Calculated properties

BiFe2Si2O9 in P1
functional: r2SCAN+U+rVV10
conduction-band mass along the layers: 6.1 m_0
DOS effective mass md* of the conduction band: 5.3 m_0
effective density of states in the conduction band at 300 K: 3e+20 per cm³
energy separation to the next conduction band of the same spin: 1.73 eV
opposite-spin CB edge relative to the overall CB minimum: 1.28 eV
hole mass: 9.3 m_0

As1 Ge1 Se1 in Pnna
functional: r2SCAN+rVV10
conduction-band mass along the layers: 0.50 m_0
DOS effective mass md* of the conduction band: 1.3 m_0
effective density of states in the conduction band at 300 K: 3.5e+19 per cm³
CB1–CB2 separation: 0.00 eV
hole mass: 1.6 m_0
in-plane hole effective mass m*h,∥: 2.1 m_0